Calculated properties

At the r2SCAN+rVV10 level, the reaction InCH3(g) → InCH3* (adsorption of a growth species) on hydrogen-covered GaP(001)-(2×2) surface (one H on each dimer, 1.18 nm² cell) shows a shortest bond from the adsorbed In to the surface's P of 2.77 Å, a Hirshfeld charge of the adsorbed In atom of 0.23 e and a Hirshfeld charge of the adsorbed C atom of -0.27 e.